DFT results

r2SCAN gives monoclinic BeP2 (C2/c, #15) an energy of formation of -0.40 eV per atom.
PET-OMat-S (machine-learned potential) predicts that orthorhombic Be2Zn3SSe4 (Imm2, #44) has an energy of formation of -0.75 eV per atom.